Calculated properties

When Zr3HfO8 (P1) is calculated with PBE, the me* is 1.96 m0.

We ran PBE+D3(BJ) on Ga2TeSe (R3m) (remark: doubtful: the gap is so narrow that the bands may be inverted) and found that its me* is 0.08 m0.

We ran LDA on a sheet of tetragonal PbO (number of layers: 3) and found that its me* is 0.39 m0.

When MoSSe (Cm) is calculated with LDA, the me* is 0.64 m0.

We ran PBEsol on BPS2O2 (C2) and found that its me* is 0.60 m0.

We ran PBEsol on Ga2In2S3Se (Pm) and found that its me* is 0.24 m0.

When CdZnSiGeO6 (R3) is calculated with PBE, the me* is 0.22 m0.

When ScAlMgO4 (R3m) is calculated with PBEsol, the me* is 0.43 m0.

We ran PBEsol on MgCdIn4O8 (F-43m) and found that its me* is 0.19 m0.

We ran PBE on InScSi2O7 (C2) and found that its me* is 0.53 m0.

We ran optB88-vdW on HfGeO4 (P2/c) and found that its me* is 0.50 m0.

We ran MS2 on Sn2GeSe6 (R-3) and found that its me* is 0.27 m0.

When Cd2PI (R3m) is calculated with r2SCAN, the me* is 0.11 m0.

When Al4As3P (P-43m) is calculated with WC, the me* is 0.37 m0.

When MoTiNa2O6 (R3) is calculated with PBEsol, the me* is 1.09 m0.

When MoWS2Se2 (Pm) is calculated with PBE+D3(BJ) (remark: doubtful), the me* is 0.57 m0.

We ran PW91 on AgBP2S6 (C2) and found that its me* is 0.97 m0.

We ran optB88-vdW on a sheet of beta-V2O5 (number of layers: 1) and found that its me* is 0.69 m0.

When ZnSiN2 (R3m) is calculated with optB88-vdW, the me* is 0.22 m0.

We ran GLLB-SC on a sheet of Ge2SSe (P21/m) (number of layers: 3) and found that its me* is 0.34 m0.

When Li18SbAs5 (P-62m) is calculated with AM05, the me* is 0.28 m0.

When W2MoO9 (Cmmm) is calculated with PBEsol+U (remark: doubtful), the me* is 0.25 m0.

When Zn4TeSeS2 (P-42m) is calculated with PBEsol+D3(BJ), the me* is 0.14 m0.

We ran PBEsol on ScAlB2N4 (P3m1) and found that its me* is 1.12 m0.